Computed values

When Mg at the Cu(111)/TaN(0001) coincidence interface with N-terminated WC-type TaN (one solute atom per 0.66 nm², matched at 4:3 surface cells, rotated by 30°, TaN strained by -0.6% and -0.6%) is calculated with DFT-r2SCAN (remark: not checked against measurements; an idealized interface, with no sites tried inside the TaN), the E_seg,min (from a bulk Cu substitutional site, negative if bound) is -1.16 eV.
When Sn at the coincidence interface of Cu(111) with Ta-terminated trigonal Ta2N(0001) (one solute atom per 0.72 nm², matched at 13:9 surface cells, rotated by 13.9°, Ta2N strained by -1.2% and -1.2%) is calculated with DFT-PBEsol (remark: not checked against measurements; an idealized interface, with no sites tried inside the Ta2N), the E_seg,min (from a bulk Cu substitutional site, negative if bound) is -0.27 eV.
We ran DFT-r2SCAN on fcc Cu Σ3(111)[1-10] symmetrical tilt grain boundary with Zr solute (substituting for Cu 2.1 Å from the boundary plane, one solute atom per 0.66 nm²) (remark: this method missed its lab check) and found that its impurity segregation energy with respect to the substitutional position in bulk Cu (negative = attractive) is 0.05 eV.
When Bi at the Cu(111)/bcc Ta(110) coincidence interface (one solute atom per 0.78 nm², matched at 14:10 surface cells, rotated by 10.2°, Ta strained by 3.1% and -2.7%) is calculated with DFT-r2SCAN (remark: not checked against measurements; an idealized interface, with no sites tried inside the Ta), the E_seg,min (from a bulk Cu substitutional site, negative if bound) is -0.64 eV.
When Sb segregant at the coincidence interface between Cu(111) and β-Si3N4(0001) (one solute atom per 0.50 nm², matched at 9:1 surface cells, rotated by 0°, Si3N4 strained by -0.3% and -0.3%) is calculated with RPBE (remark: not checked against measurements; an idealized interface, with no sites tried inside the Si3N4), the E_seg,min (from a bulk Cu substitutional site, negative if bound) is -0.59 eV.
We ran DFT-PBEsol on Zn at the coincidence interface of Cu(111) with N-terminated TiN(111) (one solute atom per 0.66 nm², matched at 4:3 surface cells, rotated by 30°, TiN strained by -2.4% and -2.4%) (remark: not checked against measurements; an idealized interface, with no sites tried inside the TiN) and found that its E_seg,min (from a bulk Cu substitutional site, negative if bound) is -0.01 eV.
When In at the Cu(111)/α-quartz SiO2(0001) coincidence interface with O-terminated SiO2 (substituting on the most compressed Cu site, one solute atom per 0.66 nm², matched at 4:1 surface cells, rotated by 0°, SiO2 strained by 2.8% and 2.8%) is calculated with DFT-r2SCAN (remark: not checked against measurements; an idealized interface, with no sites tried inside the SiO2), the impurity segregation energy with respect to the substitutional position in bulk Cu (negative = attractive) is 0.16 eV.
When tin at the coincidence-lattice interface between Cu(111) and the Al-terminated (0001) face of wurtzite-structure AlN (one solute atom per 0.72 nm², matched at 13:9 surface cells, rotated by 13.9°, AlN strained by -2.2% and -2.2%) is calculated with DFT-PBEsol (remark: not checked against measurements; an idealized interface, with no sites tried inside the AlN), the E_seg,min (from a bulk Cu substitutional site, negative if bound) is -0.28 eV.
We ran DFT-r2SCAN on Si at the coincidence interface of Cu(111) with C-terminated 3C-SiC(-1-1-1) (one solute atom per 0.72 nm², matched at 13:9 surface cells, rotated by 13.9°, SiC strained by -1.4% and -1.4%) (remark: not checked against measurements; an idealized interface, with no sites tried inside the SiC) and found that its E_seg,min (from a bulk Cu substitutional site, negative if bound) is -0.56 eV.